Calculated properties

Calculations on OsHg7Cu16Si8Te24S8 (Cm, No. 8) with r²SCAN+rVV10 yield a shear modulus of 25 GPa and a modulus of elasticity of 65 GPa.